Calculated properties

compound & symmetry & case & method & remark & result \\
\hline
MgO & Fm-3m & F on O's site next to Sc on Mg's site, in its lowest form at each charge & DD-r²SCAN & the supercell may bias an open shell's anisotropy; not checked against measurements & slope of the formation energy with tensile biaxial strain in the (001) plane (charge +1, Fermi level at the valence band top, minimum over orientations) -145 meV/%; slope of the formation energy with tensile biaxial strain in the (001) plane (charge +1, Fermi level at the valence band top, maximum over orientations) -99 meV/%; slope of the formation energy with tensile strain under uniaxial stress along [110] (charge +1, Fermi level at the valence band top, minimum over orientations) -68 meV/%; slope of the formation energy with tensile strain under uniaxial stress along [110] (charge +1, Fermi level at the valence band top, maximum over orientations) -47 meV/% \\
amorphous InZnO_x (In/Zn = 1/2) & - & O atom (neighbours Zn at 1.91 Å (which has 3 O), Zn at 1.95 Å (4 O), Zn at 2.00 Å (4 O), Zn at 2.07 Å (5 O); 2.73 Å from the defect) at an O vacancy (charge 0; the missing O was bonded to 1 In and 3 Zn; nearest metals In at 1.9 Å, Zn at 2.0 Å, Zn at 2.5 Å, Zn at 2.6 Å and Zn at 3.3 Å), spectrum broadened by 1 eV, photon energies calibrated using the experimental ZnO peak & LAK with a full core hole on r²SCAN geometries & not checked against measurements; a learned potential made the glass; the structure isn't a minimum in HSE06; includes a lasting rearrangement of the glass & peak cross-section of the O K-edge absorption (1st of 3 peaks) 1.02 Mb; peak cross-section of the O K-edge absorption (2nd of 3 peaks) 0.95 Mb; peak cross-section of the O K-edge absorption (3rd of 3 peaks) 0.53 Mb \\
CH$_{2}$OH* → CH$_{2}$* + OH* on Al/Ru-terminated RuAl(110) & - & - & rev-vdW-DF2 & - & C-O distance in the transition state (breaking bond) 1.87 Å; magnitude of the transition state's imaginary frequency (rigid slab) 352 cm-1; net Bader charge on the adsorbate in the transition state -0.82 e; zero-point correction to the forward barrier -0.08 eV \\
β-Si$_{3}$N$_{4}$(0001) with OH and NH coverages of 6.0 and 6.0 nm⁻² & - & band of the torsion of CH3 bonded to N (mixed with the skeletal bend at Hf bonded to three N and O; 3 modes per cell) at the reacting site after the step O-H* + Hf(NMe2)4 → O-Hf(NMe2)3* + HNMe2, supercell cross-section 1.5 nm² & r²SCAN+rVV10 & such values missed their lab check in r2SCAN+rVV10; the product may have lower forms; less sure, as it couples to atoms that were held & harmonic wavenumber (intensity-weighted mean) 321 cm-1 \\
elementary step C$_{2}$H$_{2}$_ad → 2 CH_ad on Al-terminated Ni$_{2}$Al$_{3}$(10$\bar{1}$1) & - & - & harmonic transition-state theory on r²SCAN+rVV10//rev-vdW-DF2 & the same calculation in rev-vdW-DF2 missed its lab check on barriers & log10 of the forward rate constant in s⁻¹ (200 °C) -6.3; log10 of the forward rate constant in s⁻¹ (300 °C) -2.9; log10 of the forward rate constant in s⁻¹ (400 °C) -0.4; log10 of the backward rate constant in s⁻¹ (300 °C, per site at unit coverages) -19.2; log10 of the reaction probability per collision from the gas (300 °C) 0.0 \\
a single Ge adatom on Ni(111) & - & - & transition-state theory on r²SCAN+rVV10 with RPBE's prefactor & this method missed its lab check on barriers; only a scale, as the barrier is under 3 kT & rate per path of hopping in the easiest direction (250 °C) 1.5e+11 s⁻¹; rate per path of hopping in the easiest direction (400 °C) 2.7e+11 s⁻¹ \\
Dy$_{2}$O$_{3}$ & Ia$\bar{3}$ & oxygen-site selenium ($\mathrm{Se_{O}}$) & r²SCAN & 4f moments left out & local moment on the Se atom (charge -1, in its PAW sphere) 0.01 μB \\
bilayer of GaSe-type GaInS2 (S-In-Ga-S from the bottom) on ZrS2 in AbC BaaB stacking & - & atomic planes listed from the bottom, A/B/C for anions, layers strained to share one in-plane unit cell & HSE06-D3(BJ) on r²SCAN+rVV10 geometries & not checked against measurements; sensitive to the layer spacing, which this method didn't relax & energy relative to AbC AccA stacking 15.97 meV per unit cell \\
amorphous Ga-Zn oxide (Ga:Zn = 1:1) & - & O atom (neighbours Ga at 1.86 Å (which has 4 O), Ga at 1.89 Å (4 O), Zn at 1.97 Å (4 O)), defect-free, quenched sample 8 & LAK ΔSCF on r²SCAN geometries & not checked against measurements; a learned potential made the glass & core-level O 1s binding-energy shift (relative to its element's mean in the defect-free film) 0.41 eV \\
AlSb & F$\bar{4}$3m & CTB on (111), rotation twin & HSE06 on r²SCAN geometries & - & step in an electron's potential energy across the fault (going towards the cation face) 0.004 eV \\
atomically adsorbed chlorine on Br-covered Mo$_{3}$Si(110) (Si-terminated, initial Br coverage 7.4 per nm²) & - & cell cross-section 1.35 nm^2 & rev-vdW-DF2 & - & net Bader charge on the adsorbate -0.71 e; work function change on adsorption 0.02 eV; highest harmonic wavenumber of the adsorbate 289 cm-1 \\
amorphous multicomponent oxide with In, Ga and Zn cations in a mole ratio of 2:1:3 & - & In atom (bonded to 6 O; 2.82 Å from the defect) at interstitial H (charge -1; as a hydroxyl; nearest metals Zn at 2.4 Å, Ga at 2.4 Å, In at 2.6 Å, In at 2.8 Å and Zn at 3.0 Å) & HSE06 on r²SCAN geometries & such values missed their lab check, which had only other elements; a learned potential made the glass; metals trap two of the electrons, and in HSE06 such forms are almost never as stable as charge +1 & quadrupole coupling C_Q of ¹¹⁵In 164 MHz \\
Nb & Im$\bar{3}$m & bismuth diffusion via vacancies, replacing niobium, with a niobium-site vacancy as its partner & PBEsol on r²SCAN geometries & the same calculation in r2SCAN missed its lab check on differences between solutes & activation energy of diffusion with equilibrium vacancies 3.22 eV; activation energy of diffusion at a fixed vacancy concentration 0.36 eV \\
aqueous cleavage of the Si-Si bond of SiH2(NH2)-SiH3 (a cluster model of silicon-rich nitride) by F⁻ & - & plus 3 explicit H2O, etchant conc. 1 M, proceeding associatively & r²SCAN-D4/SMD//B3LYP-D4 & this method missed its lab check; the change with temperature is unreliable & log10 of the Eyring rate per bond in s⁻¹ (80 °C, 1 mol/L of etchant) 2.1 \\
third transition state in the aqueous cleavage of the Ti-O bond of Ti(OH)3-OSi(OH)3 (a cluster model of a silicate of Ti) by HF2⁻ & - & 3 further explicit waters, etchant at 1 mol/L, a path on which the metal first binds the new group; at this point: H transfer & ωB97M-V/SMD//B3LYP-D4 & - & Ti-O Wiberg bond order (bond to the leaving group) 0.38; intrinsic atomic orbital charge on the central Ti 1.49 e; intrinsic atomic orbital charge on the leaving O -0.94 e \\
amorphous phase of Nb$_{2}$O$_{5}$ & - & reaction Nb-O + H2 → Nb-H + H-O of one molecule with one Nb-O bond, single typical site: bond length 2 Å, Nb under attack with 6 O neighbors, departing O with 2 Nb neighbors and a bond angle of 163° & r²SCAN+rVV10 & not checked against measurements; a learned potential made the glass; the search is unsure in glasses with a metal & energy of the molecule beside the bond before it reacts (relative to the free gas and the empty glass) 0.44 eV \\